Calculated properties

compound  symmetry  system  method  remark  result
amorphous In-Zn oxide (In:Zn = 1:2)  -  Zn atom (bonded to 4 O; 3.62 Å from the defect) at an O vacancy holding one H (charge -1; as H on metal; the missing O was bonded to 3 In and 2 Zn; nearest metals In at 1.8 Å, Zn at 2.1 Å, In at 2.3 Å, In at 2.8 Å and Zn at 2.9 Å)  LAK on r2SCAN geometries  such values missed their lab check; a learned potential made the glass; it may ionize in a larger cell; metals trap two of the electrons, and in HSE06 such forms are almost never as stable as charge +1; the sign means little, as η is near 1  nuclear quadrupole coupling constant C_Q of ⁶⁷Zn 5.5 MHz
isolated Au adatom at the A-type step (square microfacet) of Zr(0001)  -  -  transition-state theory on RPBE with PBEsol's prefactor  the same calculation in r2SCAN+rVV10 missed its lab check on barriers; the program warned about an electronic state; the slab's magnetism may be an artefact  hopping rate per path for step descent at 25 °C 4e+06 s⁻¹; hopping rate per path for step descent at 100 °C 5.2e+07 s⁻¹; hopping rate per path for step descent at 250 °C 9.9e+08 s⁻¹; hopping rate per path for step descent at 400 °C 5.1e+09 s⁻¹
m-zirconium dioxide  -  Sn-on-Zr substitution, M_tot = 0 μ_B at q = 0, M_tot = 1 μ_B at q = -1  r2SCAN meta-GGA  one charge is never the lowest (negative U); from an extrapolated curve; such barriers missed their lab check, and real ones can be far lower  classical electron trapping barrier from configuration-coordinate potential energy curves, defect charge 0 before capture 0.09 eV; Marcus barrier for electron capture in charge state 0 0.12 eV
AlH2I* dissociating to AlH2* + I* on Al/Cu-terminated θ-CuAl2(101)  -  -  RPBE//rev-vdW-DF2  the saddle has no imaginary mode on a rigid slab  barrier height from the adsorbed reactant to the transition state 0.23 eV; transition-state energy referenced to the vapour-phase reactant -0.86 eV
amorphous phase of In-Ga-Zn-O with 3:1:2 cation stoichiometry  -  Zn atom (bonded to 5 O; 2.77 Å from the defect) at interstitial H (charge -1; as H on metal; nearest metals In at 1.9 Å, In at 2.0 Å, Zn at 2.3 Å, Zn at 2.8 Å and In at 3.2 Å)  LAK on r2SCAN geometries  such values missed their lab check; a learned potential made the glass; usually not the lowest form at this charge  nuclear quadrupole coupling constant C_Q of ⁶⁷Zn 28.0 MHz
amorphous oxide of In and Ga in the atomic ratio 1:2  -  hydroxyl's O at interstitial H (charge +1)  r2SCAN with half a core hole  such values missed their lab check; a learned potential made the glass; some sites aren't minima in HSE06; some sites include a lasting rearrangement of the glass  normalized first moment of the O K-edge absorption spectrum over 528–548 eV (1 eV broadening, calibrated to the measured ZnO peak, 7-site average for O bound to 2 Ga) 540.52 eV; centre of gravity of the oxygen K-edge absorption spectrum in the range 528–548 eV (broadened by 1 eV, calibrated to the experimental ZnO peak), mean for the 7 sites with 2 In and 1 Ga nearest neighbours 540.22 eV; centre of gravity of the oxygen K-edge absorption spectrum in the range 528–548 eV (broadened by 1 eV, calibrated to the experimental ZnO peak), mean for the 10 sites with 1 In and 1 Ga nearest neighbours 540.22 eV; centre of gravity of the oxygen K-edge absorption spectrum in the range 528–548 eV (broadened by 1 eV, calibrated to the experimental ZnO peak), mean for the 4 sites with 1 In and 2 Ga nearest neighbours 540.49 eV; avg. O K-edge XAS ΔE_onset (32 sites, ref. same atom without defect) 1.88 eV; chemical shift of the O K absorption edge onset relative to the same atom with no defect (bottom of the range over 32 sites) 0.81 eV
thermal ALD of Mo5Si3 on Si-terminated Mo5Si3(110) from Mo(C6H6)2, then Si2H6  -  doses: 10 Pa for 2 s then 100 Pa for 10 s, with 5 s purges  a mean-field microkinetic model on r2SCAN+rVV10//rev-vdW-DF2 (worse than guessing on published processes)  this model missed its lab check; the model has no sink for the precursor's carbon, so any that stays limits growth; no growth of Mo5Si3, with solid SiC favoured; that may be false, as this functional puts deposition too far uphill  net Mo atom uptake per ALD cycle at 400 °C 0.00 atoms/nm²; net Si atom uptake per ALD cycle at 400 °C 0.00 atoms/nm²
corundum-type gallium(III) oxide  -  interstitial Ni atom, orientation-averaged, defect charge +2, spin moment 2 μB, neglecting scattering by free electrons and holes  r2SCAN + T-matrix and Boltzmann transport  this method missed its lab check on dopants that give free carriers; the defect's scattering is probably a little low; leaves out scattering by the defect's spin or reorientation  κL at room temperature with 1 × 10¹⁷ defects/cm³ 16.3 W/mK; κL at room temperature with 1 × 10¹⁸ defects/cm³ 16.3 W/mK; lattice thermal conductivity at room temperature for a defect concentration of 1 × 10¹⁹ cm⁻³ 15.9 W/mK; phononic thermal conductivity at room temperature with 1 × 10²⁰ defects per cubic centimeter 13.4 W/mK; lattice part of the thermal conductivity at room temperature with 1 × 10²¹ defects per cm³ 7.58 W/mK
TiN  Fm-3m  dissolved Rh, rich limits set by the pure elements or spontaneous vacancies, ignoring other compounds  PBEsol on r2SCAN geometries  not checked against measurements  equilibrium interstitial diffusion activation energy Q in the Ti-rich limit, measured from its lowest-energy site 5.85 eV; equilibrium interstitial diffusion activation energy Q in the N-rich limit, measured from its lowest-energy site 7.64 eV
zinc-blende indium phosphide  -  Be-P pair (Be_In–P_In), charge -1, Cs symmetry, local vibrational mode: the 10th highest of 13 found about its light atoms, in a phonon gap  r2SCAN meta-GGA  further local modes may be missing; the cell may be too small  mode KE fraction on one P at 2.26 Å from defect Be (lower of 2 values) 0.03
InAl3As4  P-43m  interstitial Cu atom, ordered alloy  r2SCAN with HSE06 band edges  a lower state may be missing; less sure for a partly filled d or f shell; a charge may not be stable  charge-state transition level (+1/0) referenced to the VBM 1.96 eV; charge-state transition level (+1/0) under the CBM 0.19 eV; charge-state transition level (0/-1) referenced to the VBM 2.00 eV; charge-state transition level (0/-1) under the CBM 0.15 eV
zinc-blende silicon carbide  -  B-B pair (B_C–B_Si), 3C polytype, charge 0, C3v symmetry, atom: the defect's B nearest to C, with 3 C as neighbours  r2SCAN meta-GGA  -  largest principal self-force constant with all other atoms frozen 21.7 eV/Å²; on-site force constant along the intermediate principal axis (all other atoms fixed) 21.6 eV/Å²; minimum principal value of the onsite force-constant tensor Φii (all other atoms clamped) 14.1 eV/Å²
wurtzite gallium nitride  P63mc  interstitial P atom, charge 0, 1 unpaired e⁻, defect conc. 1E20/cm³, temp. 300 K, BTE-RTA  HSE06 (partly with r2SCAN force constants) + T-matrix and Boltzmann transport  the same calculation in r2SCAN missed its lab check; leaves out scattering by the defect's spin or reorientation; from a small supercell, whose images affect the defect strongly  frequency below which phonons contribute 50% of κL 1.9 THz; phonon MFP Λ at κ_cum/κL = 50% 900 nm
amorphous oxide of In and Ga in the atomic ratio 1:1  -  In atom (bonded to 5 O; to 6 O without the defect; 3.83 Å from the defect) at an O vacancy holding one H (charge -1; as H on metal; the missing O was bonded to 1 In and 2 Ga; nearest metals Ga at 1.7 Å, In at 2.0 Å, Ga at 3.0 Å, Ga at 3.5 Å and Ga at 3.5 Å)  r2SCAN meta-GGA  such values missed their lab check, which had only other elements; a learned potential made the glass; it may ionize in a larger cell; metals trap two of the electrons, and in HSE06 such forms are almost never as stable as charge +1; includes a lasting rearrangement of the glass  quadrupole coupling constant C_Q of ¹¹⁵In 344 MHz; ηQ 0.55
2H-molybdenum disulphide  P63/mmc  C-Re pair (C_S–Re_Mo), 2H polytype, at the measured lattice, charge 0, Cs symmetry, local vibrational mode: the highest of 3  RPBE  -  harmonic frequency 593 cm^-1
reaction Ru(EtCp)2* → Ru(cyclo[C(CH2CH3)CCHCHCH])(EtCp)* + H* on Ru(10-15) precovered with 5.9 NH per nm²  -  surface cell area 1.69 nm²  rev-vdW-DF2  this method missed its lab check on clean surfaces' barriers; the layer rearranges into a higher form than its reference, and a lower one may exist; the search may have missed a lower arrangement of the layer; the barrier may be too low, as DFT didn't follow the whole path  transition-state energy referenced to the vapour-phase reactant -0.95 eV; coverage-induced shift of the transition-state energy from its clean-surface value, both relative to the gas phase 1.55 eV
ZrO2(100) thin-film capacitor (tetragonal P42/nmc phase, Ni(001) electrodes, short-circuited)  -  8 cation planes, film clamped to the polar phase's lattice, pseudocubic indices, fourfold axis in-plane along the polar phase's long axis, fcc Ni strained to the film, abrupt single-domain model  RPBE on r2SCAN+rVV10 geometries  the same calculation in HSE06 missed its lab check  average electron Schottky barrier of the top and bottom interfaces 0.90 eV; ΦBp (mean of top and bottom interfaces) 3.25 eV
beta-Si3N4 (0001) (clean surface)  -  surface Si atom (bonded to 3 N, and to F of the adsorbate; 0.2 Å below the adsorbate-free surface's top heavy atom; one of 2 alike) beside reacted XeF2 (split into Xe (on Si) and 2 × F (on Si)), areal coverage of 0.67 per square nanometer  r2SCAN on r2SCAN+rVV10 geometries  the surface is metastable, as it has a lower form; other products may be lower  Q_Bader of Si (ground state) 3.12 e; final-state partial charge on Si from Bader analysis, including the charge of the core hole 3.15 e
bixbyite yttria  -  Al-on-Y substitution, charge -1, spin 1/2, on the Y site with 6 O at a mean 2.28 Å, about C1 symmetry, nucleus: O with 1 Al at 1.85 Å and 3 Y at 2.42 to 2.47 Å, 2.47 Å from the atom with the most spin  HSE06 hybrid DFT  -  smallest-magnitude principal value of the ¹⁷O hyperfine tensor -17.8 MHz; intermediate-magnitude principal value of the ¹⁷O hyperfine tensor -18.3 MHz; largest-magnitude principal value of the ¹⁷O hyperfine tensor -24.6 MHz; A_iso^core(¹⁷O) 1.02 MHz
interstitial O in the SiO2/Si(110) interface region  -  1.2 Å into the Si from interface 2, bonded to 2 Si at charge 0, bonded to 2 Si at charge -2  HSE06 hybrid DFT  one site in one model; a metastable level; its rebonding leaves an atom further out short of a bond; a charge may be bound only by the small cell; this method missed its lab check  charge transition level above the Si VBM for -1 → -2, at the fixed geometry of the initial charge state 1.30 eV; structural relaxation energy after vertical charging, q = -1 to q = -2 0.27 eV; charge transition level above the Si VBM for -2 → -1, at the fixed geometry of the initial charge state 0.78 eV; structural relaxation energy after vertical charging, q = -2 to q = -1 0.26 eV; configuration coordinate displacement ΔQ for the -1/-2 transition 1.8 amu^½ Å
amorphous In-Ga-Zn oxide (In:Ga:Zn = 4:1:1)  -  In atom (with a share of the trapped electrons; neighbours O at 2.08, 2.15 and 2.16 Å; nearest metal Zn at 2.74 Å; 1.78 Å from the defect) at an O vacancy with one H 4.2 Å away (charge -1; as H on metal; the missing O was bonded to 1 In and 2 Ga; the metals nearest to the vacant site are Zn at 1.7 Å, In at 1.8 Å, In at 2.3 Å, In at 2.4 Å and Ga at 3.5 Å)  HSE06 on r2SCAN geometries  such values missed their lab check, which had only other elements; a learned potential made the glass; metals trap two of the electrons, and in HSE06 such forms are almost never as stable as charge +1  quadrupole coupling constant C_Q of ¹¹⁵In -323 MHz; ηQ 0.54
the reaction Mo((CH3)3CN)2(N(CH3)2)2* + O* → Mo(CH3C(CH2)(CH3)N)((CH3)3CN)(N(CH3)2)2* + OH* on Mo(321) precovered with 7.8 O per nm²  -  1.67 nm² cell  rev-vdW-DF2  this method missed its lab check on clean surfaces' barriers; the layer rearranges into a higher form than its reference, and a lower one may exist; it may split as it lands  Ea relative to separately adsorbed reactants 1.41 eV
adsorbate-free (100) surface of Si0.5Ge0.5 with p(2×2)-ordered tilted dimers  -  surface Si atom (bonded to Si and 2 Ge, and to C of the adsorbate; 0.7 Å below the adsorbate-free surface's top heavy atom) beside intact adsorbed CO, areal coverage of 0.82 per square nanometer  r2SCAN on r2SCAN+rVV10 geometries  one random arrangement of the alloy  Q_Bader of Si (ground state) 0.44 e; final-state partial charge on Si from Bader analysis, including the charge of the core hole -0.09 e
unsupported 6-cation-layer ZrO2 (101) slab cleaved from the tetragonal P42/nmc phase  -  indexed on a 3.6 × 3.6 × 5.2 Å cell, with 2 H2O taken up on each face, doped with 1 Ti for Zr per 45 Å² cell, dopants in the second cation layer  LDA on r2SCAN+rVV10 geometries  not checked against measurements; sensitive to the arrangement of H  vacuum-level step change ΔΔE_vac (doped minus undoped, dopant side minus opposite side) 0.19 eV